First-principles data

When CaYRh4 [F-43m] is calculated with r2SCAN, the interband ε2 (3 eV) is 12 and the interband ε2 (5 eV) is 6.3.
We ran r2SCAN on Mg4ZrAg [P4/mmm] (remark: metallic, and in good metals electrons carry most of the heat) and found that its bulk over shear modulus is 1.60, its longitudinal sound speed is 5.15 km/s, its transverse sound speed is 3.01 km/s, its mean sound speed is 3.33 km/s, its Debye temperature is 362 K and its minimum lattice thermal conductivity is 0.82 W/(m K).
We ran r2SCAN on ScSnO2F [P4mm] and found that its field gradient Vzz (O) is 3.29 ×10²¹ V/m², its field gradient's asymmetry (O) is 0.39, its quadrupole coupling size (O) is 2.04 MHz, its highest NQR line (O) is 0.594 MHz, its field gradient Vzz (F) is 3.03 ×10²¹ V/m² and its field gradient's asymmetry (F) is 0.00.
We ran r2SCAN on Na5AgP2 [P63/mmc] and found that its mean Bader charge (Na) is 0.80 e, its mean Bader charge (Ag) is -0.52 e and its mean Bader charge (P) is -1.74 e.
When Nb5Ge3B [P6_3/mcm] is calculated with r2SCAN, the states at the Fermi level is 0.49 per eV per atom.
When C15H12S4 [P2_12_12] is calculated with r2SCAN+rVV10, the energy of formation is 0.05 eV per atom.
We ran r2SCAN+rVV10 on Na2TlCl5 [Cmcm] and found that its mean electron mass is 0.69 electron masses.
We ran r2SCAN on LaPd2Al3 [Cmcm] and found that its interband ε2 (0.5 eV) is 54, its interband ε2 (0.75 eV) is 38, its interband ε2 (1 eV) is 28, its interband ε2 (1.25 eV) is 26, its interband ε2 (1.5 eV) is 24 and its interband ε2 (2 eV) is 19.